{"compound": "low-density a-InGaZnO4 model with ρ = 4.75 g·cm⁻³", "system": "O atom (bonded to 2 In, 1 Ga and 1 Zn; to 1 In, 1 Ga and 1 Zn without the defect; 2.98 Å from the defect) at an O vacancy (charge +2; the missing O was bonded to 1 In and 1 Ga; nearest metals In at 2.4 Å, Ga at 2.5 Å, In at 3.0 Å, Ga at 3.3 Å and Zn at 3.3 Å)", "method": "HSE06 on r²SCAN geometries", "remark": "such values missed their lab check; a learned potential made the glass; includes a lasting rearrangement of the glass", "¹⁷O quadrupolar coupling constant C_Q [MHz]": -2.31}
{"compound": "bare Cu(111) substrate", "system": "ordered monolayer of the thiol C8H18S (R-SH → RS* + ½ H2, R = octyl), 5.21 molecules/nm², 2 per cell", "method": "optB88-vdW on rev-vdW-DF2 geometries", "remark": "not checked against measurements; without the metal adatoms that real thiolates bind", "energy of reaction per attached molecule starting from the unfunctionalised substrate and the gas (negative if downhill) [eV]": -1.94}
{"compound": "α-cristobalite SiO2(101) with single silanols (one OH per surface Si) at 4.9 per nm²", "system": "reaction O-Hf(C5H5)2Cl* + H2O → O-Hf(C5H5)2(OH)* + HCl (co-reactant's ligand exchange; following O-H* + HfCp2Cl2 → O-Hf(C5H5)2Cl* + HCl; the grafted Hf is bonded to one O of the surface), 1.63 nm² slab cell", "method": "transition-state theory on RPBE//r²SCAN+rVV10", "remark": "r2SCAN+rVV10 missed its lab check on barriers; a higher saddle may lie on the way; the products lie above the transition state", "log10 of the rate constant in s⁻¹ from the adsorbed state at 300 °C": 4.2, "log10 of the rate constant in s⁻¹ from the adsorbed state at 400 °C": 5.5}
{"compound": "Mo_5 supported on β-Si3N4 (10-10) with 4.5 NH2 per nm² and 4.5 NH per nm²", "system": "most stable cluster geometry obtained, surface reaction not included", "method": "rev-vdW-DF2", "remark": "the same calculation in r2SCAN+rVV10 missed its lab check; rests on an intact structure that is metastable against reacting with the surface", "fragmentation energy into adsorbed clusters of 3 and 2 atoms [eV]": 3.97}
{"compound": "Cu–Ru pair (neutral atoms, isolated)", "system": "lowest state found, impact parameter b = 0, vs. Ecm", "method": "scalar-relativistic CCSD(T)", "remark": "not checked against measurements; less sure, as one determinant describes the pair poorly", "minimum internuclear distance at a collision energy of 10 eV [Å]": 1.521, "minimum internuclear distance at a collision energy of 30 eV [Å]": 1.293, "minimum internuclear distance at a collision energy of 100 eV [Å]": 1.042}
{"compound": "fluorinated m-HfO2(-111), F areal density 18.3 × 10¹⁴ cm⁻²", "system": "ligand transfer F* + SiCl4 → Cl* + SiFCl3, which hands Cl to a top Hf atom (originally bonded to 5 F and 3 O; already with 2 Cl in place of as many F; already 2.8 Å from its original site), lateral cell area of 1.31 nm²", "method": "rev-vdW-DF2//r²SCAN+rVV10", "remark": "not checked against measurements; the starting surface has a lower form; the surface is metastable, as it has a lower form", "pre-reaction adsorption energy, negative for a bound state [eV]": -0.37, "energy of the adsorbed products relative to the separated reactants, before desorption [eV]": -0.76, "ΔE_rxn (separated reactants → separated products, lowest-energy surface configuration found) [eV]": -0.31}
{"compound": "gas-phase reaction Zr(OMe)3(OiPr) → Zr(OMe)3 + OiPr", "method": "ωB97M(2)//PBE0-D3(BJ)", "remark": "not checked against measurements", "DH_298 (bond dissociation enthalpy) [kJ mol⁻¹]": 477.7}
{"compound": "the reaction MoHCp(CO)3(g) + 10 N2O(g) → Mo(s) + 5 CO2(g) + 3 CO(g) + 3 H2(g) + 10 N2(g)", "method": "ωB97M(2) with measured sublimation enthalpies", "remark": "the same calculation in ωB97M-V missed its lab check", "reaction enthalpy ΔH at T = 298 K [eV]": -28.54}
{"compound": "elementary step HCOOH* + * → CHOH* + O* on Ru(10-15)", "method": "harmonic transition-state theory on optB88-vdW//rev-vdW-DF2", "remark": "the same calculation in rev-vdW-DF2 missed its lab check on barriers", "base-10 logarithm of the forward reaction rate constant in s⁻¹ at 200 °C": 5.1, "base-10 logarithm of the forward reaction rate constant in s⁻¹ at 300 °C": 6.4, "base-10 logarithm of the forward reaction rate constant in s⁻¹ at 400 °C": 7.3, "log10 of the reverse rate constant in s⁻¹ at 300 °C, per site at unit coverages": 0.5, "reactive sticking coefficient at 300 °C (log10)": -0.2}
{"compound": "silicon", "space_group": "Fd-3m", "system": "tellurium replacing silicon at the Frank partial dislocation bordering an inserted extra plane, Burgers vector 1/3⟨111⟩, line along ⟨110⟩, fault plane (111), core structure: 5/7 ring, with every atom fourfold, one defect per 15.4 Å of line", "method": "dielectric-dependent r²SCAN hybrid on r²SCAN geometries", "remark": "the same calculation in r2SCAN missed its lab check", "Eb to the dislocation (Eb > 0 attractive), EF at midgap, q_core = +1, q_bulk = +2 [eV]": 1.05}
{"compound": "gas-phase reaction Al(N(CH3)2)F2 → AlHF2 + CH3NCH2", "method": "r²SCAN+rVV10//PBE0-D3(BJ)", "remark": "not checked against measurements", "reaction enthalpy at 298 K [kJ mol⁻¹]": 184.4}
{"compound": "wurtzite GaN with 8.33% Y on the cation sublattice", "system": "(0001) monodomain film, in-plane biaxial strain +2%, a single quasi-random Ga44Y4N48 configuration", "method": "r²SCAN+rVV10", "remark": "this method missed its lab check", "effective piezoelectric coefficient d33,f of a clamped film along the film normal [pm/V]": 4.66}